According to HSE06, SiAsN$_3$ (P2$_1$) has a phonon thermal conductivity along a at 300 K from the BTE with HSE06 force constants of 66.74 W/m·K, a bb component of the lattice thermal conductivity tensor at 300 K (BTE with HSE06 force constants) of 71.59 W/m·K, a c-axis κ$_l$ at T = 300 K obtained by solving the BTE at the HSE06 level of 63.73 W/m·K, a phonon mean free path at 50% cumulative lattice thermal conductivity at 300 K (BTE, HSE06) of 310.3 nm, a directionally averaged lattice thermal conductivity κ$_L$ of the isotopically pure crystal at 300 K from the HSE06 phonon BTE of 65.90 W/m·K and a fraction of the scattering of heat-carrying phonons arising from four-phonon (4ph) processes in an HSE06 Boltzmann transport calculation at 300 K of 4.4 %.
At the HSE06 level, BaSnS2 (P21/c) shows a phonon thermal conductivity along a at 300 K from the BTE with HSE06 force constants of 1.53 W/m·K, a bb component of the lattice thermal conductivity tensor at 300 K (BTE with HSE06 force constants) of 0.72 W/m·K, a c-axis κ$_l$ at T = 300 K obtained by solving the BTE at the HSE06 level of 1.54 W/m·K, a phonon mean free path at 50% cumulative lattice thermal conductivity at 300 K (BTE, HSE06) of 14.3 nm, a directionally averaged lattice thermal conductivity κ$_L$ of the isotopically pure crystal at 300 K from the HSE06 phonon BTE of 1.25 W/m·K and a fraction of the scattering of heat-carrying phonons arising from four-phonon (4ph) processes in an HSE06 Boltzmann transport calculation at 300 K of 8.7 %.
At the HSE06 level, Na$_2$Lu$_2$B$_2$TeO$_{10}$ (P2$_1$/c) shows a phonon thermal conductivity along a at 300 K from the BTE with HSE06 force constants of 2.80 W/m·K, a bb component of the lattice thermal conductivity tensor at 300 K (BTE with HSE06 force constants) of 2.78 W/m·K, a c-axis κ$_l$ at T = 300 K obtained by solving the BTE at the HSE06 level of 4.18 W/m·K, a phonon mean free path at 50% cumulative lattice thermal conductivity at 300 K (BTE, HSE06) of 27.8 nm, a directionally averaged lattice thermal conductivity κ$_L$ of the isotopically pure crystal at 300 K from the HSE06 phonon BTE of 3.22 W/m·K and a fraction of the scattering of heat-carrying phonons arising from four-phonon (4ph) processes in an HSE06 Boltzmann transport calculation at 300 K of 9.1 %.
In the lab, MgSnO3 (phase not stated) shows a thermal conductivity of 0.0808 W/(cm K) (321.7 K, bulk density 5.18 g/cm3, water absorption 0.26%) and a thermal conductivity of 0.0761 W/(cm K) (317.3 K, bulk density 5.18 g/cm3, water absorption 0.26%). At the HSE06 level, ilmenite MgSnO$_3$ shows a phonon thermal conductivity along a at 300 K from the BTE with HSE06 force constants of 13.22 W/m·K, a bb component of the lattice thermal conductivity tensor at 300 K (BTE with HSE06 force constants) of 13.22 W/m·K, a c-axis κ$_l$ at T = 300 K obtained by solving the BTE at the HSE06 level of 12.02 W/m·K, a phonon mean free path at 50% cumulative lattice thermal conductivity at 300 K (BTE, HSE06) of 85.7 nm, a directionally averaged lattice thermal conductivity κ$_L$ of the isotopically pure crystal at 300 K from the HSE06 phonon BTE of 13.11 W/m·K and a fraction of the scattering of heat-carrying phonons arising from four-phonon (4ph) processes in an HSE06 Boltzmann transport calculation at 300 K of 4.0 %.
According to HSE06, ScV$_2$O$_6$ (Cm) (remark: without scattering by spins) has a phonon thermal conductivity along a at 300 K from the BTE with HSE06 force constants of 2.38 W/m·K, a bb component of the lattice thermal conductivity tensor at 300 K (BTE with HSE06 force constants) of 3.06 W/m·K, a c-axis κ$_l$ at T = 300 K obtained by solving the BTE at the HSE06 level of 3.09 W/m·K, a directionally averaged lattice thermal conductivity κ$_L$ of the isotopically pure crystal at 300 K from the HSE06 phonon BTE of 2.77 W/m·K and a largest principal value of the lattice thermal conductivity tensor at 300 K (HSE06, phonon BTE) of 3.49 W/m·K.
According to HSE06, In$_2$AlN$_3$ (Cmc2$_1$) has a phonon thermal conductivity along a at 300 K from the BTE with HSE06 force constants of 47.77 W/m·K, a bb component of the lattice thermal conductivity tensor at 300 K (BTE with HSE06 force constants) of 54.36 W/m·K, a c-axis κ$_l$ at T = 300 K obtained by solving the BTE at the HSE06 level of 56.32 W/m·K, a phonon mean free path at 50% cumulative lattice thermal conductivity at 300 K (BTE, HSE06) of 404.0 nm, a directionally averaged lattice thermal conductivity κ$_L$ of the isotopically pure crystal at 300 K from the HSE06 phonon BTE of 53.11 W/m·K and a fraction of the scattering of heat-carrying phonons arising from four-phonon (4ph) processes in an HSE06 Boltzmann transport calculation at 300 K of 3.6 %.
At the HSE06 level, CNAS (Ca$_3$Al$_3$NbSi$_2$O$_{14}$) shows a phonon thermal conductivity along a at 300 K from the BTE with HSE06 force constants of 1.65 W/m·K, a bb component of the lattice thermal conductivity tensor at 300 K (BTE with HSE06 force constants) of 1.65 W/m·K, a c-axis κ$_l$ at T = 300 K obtained by solving the BTE at the HSE06 level of 1.90 W/m·K, a phonon mean free path at 50% cumulative lattice thermal conductivity at 300 K (BTE, HSE06) of 1.4 nm, a directionally averaged lattice thermal conductivity κ$_L$ of the isotopically pure crystal at 300 K from the HSE06 phonon BTE of 1.75 W/m·K and a fraction of the scattering of heat-carrying phonons arising from four-phonon (4ph) processes in an HSE06 Boltzmann transport calculation at 300 K of 19.1 %.
At the HSE06 level, α-Zn$_2$V$_2$O$_7$ (C2/c) shows a phonon thermal conductivity along a at 300 K from the BTE with HSE06 force constants of 2.82 W/m·K, a bb component of the lattice thermal conductivity tensor at 300 K (BTE with HSE06 force constants) of 2.41 W/m·K, a c-axis κ$_l$ at T = 300 K obtained by solving the BTE at the HSE06 level of 3.16 W/m·K, a phonon mean free path at 50% cumulative lattice thermal conductivity at 300 K (BTE, HSE06) of 28.2 nm, a directionally averaged lattice thermal conductivity κ$_L$ of the isotopically pure crystal at 300 K from the HSE06 phonon BTE of 2.85 W/m·K and a fraction of the scattering of heat-carrying phonons arising from four-phonon (4ph) processes in an HSE06 Boltzmann transport calculation at 300 K of 23.0 %.
At the HSE06 level, Bi$_2$WO$_6$ (Aea2) shows a phonon thermal conductivity along a at 300 K from the BTE with HSE06 force constants of 2.30 W/m·K, a bb component of the lattice thermal conductivity tensor at 300 K (BTE with HSE06 force constants) of 1.27 W/m·K, a c-axis κ$_l$ at T = 300 K obtained by solving the BTE at the HSE06 level of 2.57 W/m·K, a phonon mean free path at 50% cumulative lattice thermal conductivity at 300 K (BTE, HSE06) of 2.8 nm, a directionally averaged lattice thermal conductivity κ$_L$ of the isotopically pure crystal at 300 K from the HSE06 phonon BTE of 2.05 W/m·K and a fraction of the scattering of heat-carrying phonons arising from four-phonon (4ph) processes in an HSE06 Boltzmann transport calculation at 300 K of 12.0 %.
According to HSE06, Na$_3$BiO$_4$ (P2/c) has a phonon thermal conductivity along a at 300 K from the BTE with HSE06 force constants of 2.52 W/m·K, a bb component of the lattice thermal conductivity tensor at 300 K (BTE with HSE06 force constants) of 2.03 W/m·K, a c-axis κ$_l$ at T = 300 K obtained by solving the BTE at the HSE06 level of 3.01 W/m·K, a phonon mean free path at 50% cumulative lattice thermal conductivity at 300 K (BTE, HSE06) of 19.5 nm, a directionally averaged lattice thermal conductivity κ$_L$ of the isotopically pure crystal at 300 K from the HSE06 phonon BTE of 2.51 W/m·K and a fraction of the scattering of heat-carrying phonons arising from four-phonon (4ph) processes in an HSE06 Boltzmann transport calculation at 300 K of 14.3 %.
According to HSE06, LuZnGaO4 (R3m) has a phonon thermal conductivity along a at 300 K from the BTE with HSE06 force constants of 10.43 W/m·K, a bb component of the lattice thermal conductivity tensor at 300 K (BTE with HSE06 force constants) of 10.43 W/m·K, a c-axis κ$_l$ at T = 300 K obtained by solving the BTE at the HSE06 level of 11.68 W/m·K, a phonon mean free path at 50% cumulative lattice thermal conductivity at 300 K (BTE, HSE06) of 291.2 nm, a directionally averaged lattice thermal conductivity κ$_L$ of the isotopically pure crystal at 300 K from the HSE06 phonon BTE of 10.90 W/m·K and a fraction of the scattering of heat-carrying phonons arising from four-phonon (4ph) processes in an HSE06 Boltzmann transport calculation at 300 K of 17.3 %.
At the HSE06 level, ZnZrNb$_2$O$_8$ (P2) shows a phonon thermal conductivity along a at 300 K from the BTE with HSE06 force constants of 3.40 W/m·K, a bb component of the lattice thermal conductivity tensor at 300 K (BTE with HSE06 force constants) of 2.22 W/m·K, a c-axis κ$_l$ at T = 300 K obtained by solving the BTE at the HSE06 level of 4.47 W/m·K, a phonon mean free path at 50% cumulative lattice thermal conductivity at 300 K (BTE, HSE06) of 15.7 nm, a directionally averaged lattice thermal conductivity κ$_L$ of the isotopically pure crystal at 300 K from the HSE06 phonon BTE of 3.38 W/m·K and a fraction of the scattering of heat-carrying phonons arising from four-phonon (4ph) processes in an HSE06 Boltzmann transport calculation at 300 K of 9.3 %.
At the HSE06 level, ilmenite-type ZnSnO3 (R-3) shows a phonon thermal conductivity along a at 300 K from the BTE with HSE06 force constants of 7.25 W/m·K, a bb component of the lattice thermal conductivity tensor at 300 K (BTE with HSE06 force constants) of 7.25 W/m·K, a c-axis κ$_l$ at T = 300 K obtained by solving the BTE at the HSE06 level of 5.05 W/m·K, a phonon mean free path at 50% cumulative lattice thermal conductivity at 300 K (BTE, HSE06) of 38.3 nm, a directionally averaged lattice thermal conductivity κ$_L$ of the isotopically pure crystal at 300 K from the HSE06 phonon BTE of 6.59 W/m·K and a fraction of the scattering of heat-carrying phonons arising from four-phonon (4ph) processes in an HSE06 Boltzmann transport calculation at 300 K of 12.7 %.
According to HSE06, Al$_4$GeO$_7$ (Pmn2$_1$) has a phonon thermal conductivity along a at 300 K from the BTE with HSE06 force constants of 6.32 W/m·K, a bb component of the lattice thermal conductivity tensor at 300 K (BTE with HSE06 force constants) of 9.19 W/m·K, a c-axis κ$_l$ at T = 300 K obtained by solving the BTE at the HSE06 level of 8.13 W/m·K, a phonon mean free path at 50% cumulative lattice thermal conductivity at 300 K (BTE, HSE06) of 52.7 nm, a directionally averaged lattice thermal conductivity κ$_L$ of the isotopically pure crystal at 300 K from the HSE06 phonon BTE of 7.97 W/m·K and a fraction of the scattering of heat-carrying phonons arising from four-phonon (4ph) processes in an HSE06 Boltzmann transport calculation at 300 K of 11.9 %.
At the HSE06 level, LiLaF$_4$ (I4$_1$/a) shows a phonon thermal conductivity along a at 300 K from the BTE with HSE06 force constants of 3.05 W/m·K, a bb component of the lattice thermal conductivity tensor at 300 K (BTE with HSE06 force constants) of 3.05 W/m·K, a c-axis κ$_l$ at T = 300 K obtained by solving the BTE at the HSE06 level of 3.89 W/m·K, a phonon mean free path at 50% cumulative lattice thermal conductivity at 300 K (BTE, HSE06) of 32.9 nm, a directionally averaged lattice thermal conductivity κ$_L$ of the isotopically pure crystal at 300 K from the HSE06 phonon BTE of 3.33 W/m·K and a fraction of the scattering of heat-carrying phonons arising from four-phonon (4ph) processes in an HSE06 Boltzmann transport calculation at 300 K of 8.0 %.
In experiments on MgSiO3 (enstatite, Pbca), the thermal conductivity is 4.34 W/(m K) (293 K) and the thermal conductivity is 4.5 W/(m K) (298 K, average of literature measurements, mostly 20-35 C). At the HSE06 level, protoenstatite (MgSiO$_3$) shows a phonon thermal conductivity along a at 300 K from the BTE with HSE06 force constants of 2.97 W/m·K, a bb component of the lattice thermal conductivity tensor at 300 K (BTE with HSE06 force constants) of 3.13 W/m·K, a c-axis κ$_l$ at T = 300 K obtained by solving the BTE at the HSE06 level of 7.52 W/m·K, a phonon mean free path at 50% cumulative lattice thermal conductivity at 300 K (BTE, HSE06) of 8.1 nm, a directionally averaged lattice thermal conductivity κ$_L$ of the isotopically pure crystal at 300 K from the HSE06 phonon BTE of 4.64 W/m·K and a fraction of the scattering of heat-carrying phonons arising from four-phonon (4ph) processes in an HSE06 Boltzmann transport calculation at 300 K of 10.3 %.
According to HSE06, post-perovskite CaPtO$_3$ has a phonon thermal conductivity along a at 300 K from the BTE with HSE06 force constants of 47.26 W/m·K, a bb component of the lattice thermal conductivity tensor at 300 K (BTE with HSE06 force constants) of 11.49 W/m·K, a c-axis κ$_l$ at T = 300 K obtained by solving the BTE at the HSE06 level of 22.57 W/m·K, a phonon mean free path at 50% cumulative lattice thermal conductivity at 300 K (BTE, HSE06) of 47.3 nm, a directionally averaged lattice thermal conductivity κ$_L$ of the isotopically pure crystal at 300 K from the HSE06 phonon BTE of 27.51 W/m·K and a fraction of the scattering of heat-carrying phonons arising from four-phonon (4ph) processes in an HSE06 Boltzmann transport calculation at 300 K of 5.1 %.
According to HSE06, PtSeO4 (P42/m) has a phonon thermal conductivity along a at 300 K from the BTE with HSE06 force constants of 14.83 W/m·K, a bb component of the lattice thermal conductivity tensor at 300 K (BTE with HSE06 force constants) of 14.83 W/m·K, a c-axis κ$_l$ at T = 300 K obtained by solving the BTE at the HSE06 level of 16.71 W/m·K, a phonon mean free path at 50% cumulative lattice thermal conductivity at 300 K (BTE, HSE06) of 63.0 nm, a directionally averaged lattice thermal conductivity κ$_L$ of the isotopically pure crystal at 300 K from the HSE06 phonon BTE of 15.68 W/m·K and a fraction of the scattering of heat-carrying phonons arising from four-phonon (4ph) processes in an HSE06 Boltzmann transport calculation at 300 K of 15.2 %.
According to HSE06, Na$_2$Ti$_6$O$_{13}$ (C2/m) has a phonon thermal conductivity along a at 300 K from the BTE with HSE06 force constants of 1.33 W/m·K, a bb component of the lattice thermal conductivity tensor at 300 K (BTE with HSE06 force constants) of 2.69 W/m·K, a c-axis κ$_l$ at T = 300 K obtained by solving the BTE at the HSE06 level of 2.42 W/m·K, a phonon mean free path at 50% cumulative lattice thermal conductivity at 300 K (BTE, HSE06) of 1.5 nm, a directionally averaged lattice thermal conductivity κ$_L$ of the isotopically pure crystal at 300 K from the HSE06 phonon BTE of 2.16 W/m·K and a fraction of the scattering of heat-carrying phonons arising from four-phonon (4ph) processes in an HSE06 Boltzmann transport calculation at 300 K of 18.0 %.
When Al5O6(BO3) (Cmc21) is measured, the thermal conductivity is 4.96 W/(m K) (ceramic, 298 K, 99% dense). According to HSE06, Al$_5$O$_6$(BO$_3$) (Cmc2$_1$) has a phonon thermal conductivity along a at 300 K from the BTE with HSE06 force constants of 11.66 W/m·K, a bb component of the lattice thermal conductivity tensor at 300 K (BTE with HSE06 force constants) of 6.88 W/m·K, a c-axis κ$_l$ at T = 300 K obtained by solving the BTE at the HSE06 level of 9.56 W/m·K, a phonon mean free path at 50% cumulative lattice thermal conductivity at 300 K (BTE, HSE06) of 65.5 nm, a directionally averaged lattice thermal conductivity κ$_L$ of the isotopically pure crystal at 300 K from the HSE06 phonon BTE of 9.39 W/m·K and a fraction of the scattering of heat-carrying phonons arising from four-phonon (4ph) processes in an HSE06 Boltzmann transport calculation at 300 K of 9.4 %.
According to HSE06, Zn3WN4 (Pmn21) has a phonon thermal conductivity along a at 300 K from the BTE with HSE06 force constants of 36.42 W/m·K, a bb component of the lattice thermal conductivity tensor at 300 K (BTE with HSE06 force constants) of 33.01 W/m·K, a c-axis κ$_l$ at T = 300 K obtained by solving the BTE at the HSE06 level of 40.95 W/m·K, a phonon mean free path at 50% cumulative lattice thermal conductivity at 300 K (BTE, HSE06) of 223.7 nm, a directionally averaged lattice thermal conductivity κ$_L$ of the isotopically pure crystal at 300 K from the HSE06 phonon BTE of 40.76 W/m·K and a fraction of the scattering of heat-carrying phonons arising from four-phonon (4ph) processes in an HSE06 Boltzmann transport calculation at 300 K of 7.3 %.
At the HSE06 level, HgZn$_2$Se$_3$ (Cc) shows a phonon thermal conductivity along a at 300 K from the BTE with HSE06 force constants of 2.44 W/m·K, a bb component of the lattice thermal conductivity tensor at 300 K (BTE with HSE06 force constants) of 1.95 W/m·K, a c-axis κ$_l$ at T = 300 K obtained by solving the BTE at the HSE06 level of 2.48 W/m·K, a phonon mean free path at 50% cumulative lattice thermal conductivity at 300 K (BTE, HSE06) of 132.1 nm, a directionally averaged lattice thermal conductivity κ$_L$ of the isotopically pure crystal at 300 K from the HSE06 phonon BTE of 2.31 W/m·K and a fraction of the scattering of heat-carrying phonons arising from four-phonon (4ph) processes in an HSE06 Boltzmann transport calculation at 300 K of 18.6 %.
At the HSE06 level, AgGa$_5$S$_8$ (P-42m) shows a phonon thermal conductivity along a at 300 K from the BTE with HSE06 force constants of 5.38 W/m·K, a bb component of the lattice thermal conductivity tensor at 300 K (BTE with HSE06 force constants) of 5.38 W/m·K, a c-axis κ$_l$ at T = 300 K obtained by solving the BTE at the HSE06 level of 1.76 W/m·K, a phonon mean free path at 50% cumulative lattice thermal conductivity at 300 K (BTE, HSE06) of 37.1 nm, a directionally averaged lattice thermal conductivity κ$_L$ of the isotopically pure crystal at 300 K from the HSE06 phonon BTE of 4.23 W/m·K and a fraction of the scattering of heat-carrying phonons arising from four-phonon (4ph) processes in an HSE06 Boltzmann transport calculation at 300 K of 13.5 %.
At the HSE06 level, Ag$_2$CdSnSe$_2$S$_2$ (C2) shows a phonon thermal conductivity along a at 300 K from the BTE with HSE06 force constants of 1.13 W/m·K, a bb component of the lattice thermal conductivity tensor at 300 K (BTE with HSE06 force constants) of 1.04 W/m·K, a c-axis κ$_l$ at T = 300 K obtained by solving the BTE at the HSE06 level of 1.19 W/m·K, a phonon mean free path at 50% cumulative lattice thermal conductivity at 300 K (BTE, HSE06) of 44.2 nm, a directionally averaged lattice thermal conductivity κ$_L$ of the isotopically pure crystal at 300 K from the HSE06 phonon BTE of 1.12 W/m·K and a fraction of the scattering of heat-carrying phonons arising from four-phonon (4ph) processes in an HSE06 Boltzmann transport calculation at 300 K of 28.6 %.